{"compound": "trigonal CoPt2Ni3", "space_group": "No. 164", "method": "PBEsol", "volume [Å³ per atom]": 12}
{"compound": "trigonal La3PdAl3Si2", "space_group": "No. 157", "method": "r2SCAN", "lattice constant a [Å]": 7.217, "lattice constant c [Å]": 4.452}
{"compound": "rhombohedral Sc3Zr5N8", "space_group": "No. 166", "method": "r2SCAN", "density of states within about 0.4 eV of the Fermi level [states/eV per atom]": 0.266}
{"compound": "monoclinic Sr2GeO4(110) surface", "space_group": "No. 11", "system": "slab thickness = 7.9 Å", "method": "BEEF-vdW", "ionization potential [eV]": 4.3}
{"compound": "monoclinic Hf3PtS4Se4", "space_group": "No. 8", "method": "r2SCAN+D3(BJ)", "lattice constant a [Å]": 24.57, "lattice constant b [Å]": 3.666, "lattice constant c [Å]": 6.237}
{"compound": "rhombohedral CaScAu4Al2", "space_group": "No. 166", "system": "neutral Sc antisite on the Ca site, relative to the pure elements, supercell of 32 atoms", "method": "r2SCAN", "formation energy [eV]": -0.1}
{"compound": "TaMoS2Se2", "system": "P dopant on a S site (next to 2 Mo and 1 Ta) in a sheet, on 1 of 12 sublattice sites", "method": "r2SCAN+SOC", "density of states within about 0.4 eV of the Fermi level [states/eV per atom]": 0.383}
{"compound": "tetragonal VWMoPd", "space_group": "No. 107", "method": "HSE06", "remark": "doubtful: the average over energy may be far from the value at the Fermi level itself, and can even change the other way", "density of states within about 0.4 eV of the Fermi level [states/eV per atom]": 0.505}